Hf2Ni3Si4 in Cmce, +3% biaxial strain in the (001) plane
functional: PBE
maximum distance from Si to its first-shell neighbors: 2.869 Å
strain perpendicular to the (001) plane: -2.017 %

Ti$_3$NiSi$_4$ in Pmc2$_1$, -1% biaxial strain in the (001) plane
functional: PBE
maximum distance from Si to its first-shell neighbors: 2.808 Å
strain perpendicular to the (001) plane: 1.221 %

Na2SiO3 in Cmc21, +1.2% biaxial strain in the (010) plane
functional: PBEsol
maximum distance from Si to its first-shell neighbors: 1.695 Å
strain perpendicular to the (010) plane: -0.979 %

SiO$_2$ in Pccn, +0.8% biaxial strain in the (100) plane
functional: PBEsol
maximum distance from Si to its first-shell neighbors: 1.629 Å
strain perpendicular to the (100) plane: -0.744 %

W3Ge2Si4 in Fmm2, +1.6% biaxial strain in the (010) plane
functional: r2SCAN
maximum distance from Si to its first-shell neighbors: 2.760 Å
strain perpendicular to the (010) plane: -0.530 %

SiCO$_4$ in C222$_1$, -2.4% uniaxial strain along [001]
functional: PBEsol
maximum distance from Si to its first-shell neighbors: 1.638 Å
mean ε$_{trans}$: 0.341 %

Si$_3$Ge$_5$ in Pm, -1% biaxial strain in the (010) plane
functional: PBEsol
maximum distance from Si to its first-shell neighbors: 2.412 Å
strain perpendicular to the (010) plane: 0.523 %

Al$_8$C$_3$Si$_3$ in Cm, +1% biaxial strain in the (001) plane
functional: PBEsol
maximum distance from Si to its first-shell neighbors: 2.923 Å
strain perpendicular to the (001) plane: -0.745 %

Si2N2O in Cmc21, +1% uniaxial strain along [100]
functional: LDA
maximum distance from Si to its first-shell neighbors: 1.727 Å
mean ε$_{trans}$: -0.227 %

Ni$_4$GeSi$_3$ in Pm, at 16 GPa
functional: PBE
maximum distance from Si to its first-shell neighbors: 2.652 Å
relative volume variation: -8.075 %

Mg2Cu2SiGeO8 in Imm2, +1.2% biaxial strain in the (100) plane
functional: PBEsol
maximum distance from Si to its first-shell neighbors: 1.682 Å
strain perpendicular to the (100) plane: -0.970 %

FeB-type TiSi in Pnma, +3% uniaxial strain along [100]
functional: PBEsol
maximum distance from Si to its first-shell neighbors: 2.783 Å
mean ε$_{trans}$: -0.789 %